compound & space group & method & result \\
\hline
Na2CuV2F14 & C2 & HSE06+D3 & theoretical smallest direct band-gap energy E$_{g}$,dir 3.25 eV; ρ$_{calc}$ 3.14 g/cm3 \\
monoclinic Fe$_{2}$OCl$_{4}$ & C2/m & r²SCAN+U+rVV10 & average volume per atom 20.4 Å3/atom \\
tetragonal GaVO$_{4}$ & I$\bar{4}$ & r2SCAN & ρ$_{calc}$ 2.63 g/cm3; decomposition energy (negative if stable) 37 meV atom⁻¹; crystal binding energy relative to isolated atoms 5.44 eV atom⁻¹ \\
monoclinic RbLiSi$_{2}$O$_{5}$ & P2$_{1}$ & r2SCAN & net magnetic moment μ 0.00 μ_B/atom \\